We ran HSE06 on r²SCAN geometries on an O atom (bonded to 1 In, 2 Ga and 1 Zn; 2.73 Å from the defect) at an O vacancy holding one H (charge -1; as H on metal; the missing O was bonded to 2 In and 1 Ga; nearest metals In at 1.9 Å, In at 2.1 Å, Ga at 2.9 Å, In at 3.1 Å and Ga at 3.2 Å) in amorphous In-Ga-Zn-O (In:Ga:Zn = 4:2:3) (remark: such values missed their lab check; a learned potential made the glass; it may ionize in a larger cell; metals trap two of the electrons, and in HSE06 such forms are almost never as stable as charge +1; includes a lasting rearrangement of the glass) and found that its ¹⁷O quadrupole coupling constant (C_Q) is -3.13 MHz. When the gas-phase dissociative ionization e⁻ + Ta(NEt)F3 → Ta(NEt)F2⁺ + F + 2 e⁻ is calculated with PBE0-D3(BJ)//ωB97X-D3(BJ) (remark: not checked against measurements), the thermochemical onset at 0 K is 14.28 eV. We ran HSE06 on r²SCAN geometries on the 90 O atoms in amorphous In-Ga-Zn-O (In:Ga:Zn = 1:1:2) (defect-free, melt-quenched sample 6) (remark: such values missed their lab check; a learned potential made the glass) and found that its overall mean magnitude of the ¹⁷O NMR quadrupolar coupling C_Q is 3.68 MHz, its magnitude of the ¹⁷O quadrupole coupling constant C_Q averaged over the 35 atoms with 3 metal nearest neighbors is 5.26 MHz and its magnitude of the ¹⁷O quadrupole coupling constant C_Q averaged over the 54 atoms with 4 metal nearest neighbors is 2.67 MHz. We ran HSE on interstitial Mg in Al7BN8 [Cm] (an ordered alloy) (remark: the guest may have taken a host atom's site) and found that its d$_{min}$(Mg–N), q = +1 is 2.03 angstrom and its d$_{min}$(Mg–N), q = 0 is 2.07 angstrom. We ran r²SCAN on the Ga$_\text{i}$–S$_\text{O}$ complex in β-Ga$_{2}$O$_{3}$ [C2/m] (charge +1, Ga position with CN 6 and d(Ga–O) = 1.94–2.08 Å, plus O position with CN 3 and d(O–Ga) = 1.84–1.94 Å) (remark: such values missed their lab check) and found that its defect-induced change in the 1s binding energy of one oxygen atom 5.2 Å from the center of the defect (initial-state model, relative to the perfect crystal) is 0.36 eV. We ran PBE0-D3(BJ)/SMD//B3LYP-D4 on the cleavage of the Sc–O bond by aqueous OH⁻ in the ScF$_{2}$(H$_{2}$O)-OSc(OH)$_{2}$(H$_{2}$O) cluster model of Sc$_{2}$O$_{3}$ (hydrolysis in 1 M etchant with 3 extra explicit solvent waters) (remark: this method missed its lab check; the change with temperature is unreliable; the metal has fewer neighbors than in many solids, so may react far more easily than its film; the metal may hold too few waters; ωB97M-V's barriers on metals are below measured ones; forms with a further bridge, which can be much lower, were left out) and found that its per-bond log10 TST rate (rate in s⁻¹) for 1 M etchant at T = 80 °C is 6.0. We ran rev-vdW-DF2 on a vertical stack of monolayer WS$_{2}$ (top) and polar monolayer CuInP$_{2}$Se$_{6}$ (bottom) (2×2 on 1×1 supercell, polar layer strained to match, polarization pointing away from WS$_{2}$, which sits on the Cu-free side) (remark: not checked against measurements) and found that its valence band edge E$_{v}$ relative to the vacuum above the top surface is -5.816 eV and its energy of the conduction band bottom with the top-side vacuum level set to zero is -4.798 eV. We ran RPBE at r²SCAN's lattice on the N$_\text{O}$–N$_\text{O}$ complex in Si$_{2}$N$_{2}$O [Cmc2$_{1}$] (charge +2, C1 but nearly Cs symmetry, local vibrational mode: the highest of 2, mainly a stretch of N-N) (remark: its lab check passed, but had no case like this) and found that its harm. freq. is 1325 cm-1.